Simulation summary

1. *MoO$_{2}$I$_{2}$ + *Si → *MoO$_{2}$I + *SiI on Mo(111): harmonic transition-state theory on rev-vdW-DF2 (remark: this method missed its lab check on barriers; a bond is so stretched that an adsorbate may be little more than its pieces; no saddle, and the path may rise further; a reactant or product has no intact minimum) log10 of the forward rate constant in site⁻¹ s⁻¹ at 200 °C and unit coverages -1.4, log10 of the forward rate constant in site⁻¹ s⁻¹ at 300 °C and unit coverages 1.0, log10 of the forward rate constant in site⁻¹ s⁻¹ at 400 °C and unit coverages 2.7
2. reaction Ru(Me-amd)2(CO)2* → Ru(CH3NC(CH3)NCH2)(Me-amd)(CO)2* + H* on Ru(0001) precovered with 5.0 O per nm², 1.59 nm² cell, Me-amd: N,N'-dimethylacetamidinate: harmonic transition-state theory on RPBE//rev-vdW-DF2 (remark: may be too fast, as any rise to the separated fragments isn't counted; the reactant is unbound in this method, so this means little) log10 of the forward rate constant in s⁻¹ at 200 °C 7.6, log10 of the forward rate constant in s⁻¹ at 300 °C 8.6, log10 of the forward rate constant in s⁻¹ at 400 °C 9.2
3. reaction Ni(EtCp)2* → Ni(cyclo[C(CHCH3)CHCHCHCH])(EtCp)* + H* on Al/Ni-terminated NiAl(110) precovered with 2.4 (EtCp) per nm², surface cell area 1.64 nm²: harmonic transition-state theory on r²SCAN+rVV10//rev-vdW-DF2 (remark: the same calculation in rev-vdW-DF2 missed its lab check on clean surfaces' barriers; the barrier may be too high, as the path starts above the reactants' lowest state; the layer rearranges into a higher form than its reference, and a lower one may exist; the search may have missed a lower arrangement of the layer; may be too fast, as any rise to the separated fragments isn't counted) log10 of the forward rate constant in s⁻¹ at 200 °C -3.0, log10 of the forward rate constant in s⁻¹ at 300 °C -0.3, log10 of the forward rate constant in s⁻¹ at 400 °C 1.5, log10 of the probability of reaction per impinging gas molecule at 300 °C, provided the layer does not block it -11.4
4. reaction IrO(EtCp)* → Ir(EtCp)* + O* on Ir(111): harmonic transition-state theory on optB88-vdW//rev-vdW-DF2 (remark: the same calculation in rev-vdW-DF2 missed its lab check on barriers; an adsorbate's ring lies on the surface, and has nearly left its metal) log10 of the forward rate constant in s⁻¹ at 200 °C 9.6, log10 of the forward rate constant in s⁻¹ at 300 °C 10.4, log10 of the forward rate constant in s⁻¹ at 400 °C 10.9